{"formula": "gas-phase dissociation Ge(iPr)Cl3 → Ge(iPr)Cl2 + Cl", "xc": "r2SCAN-D4//ωB97X-D3(BJ)", "remark": "not checked against measurements", "ΔE_diss(0 K) [eV]": 3.93}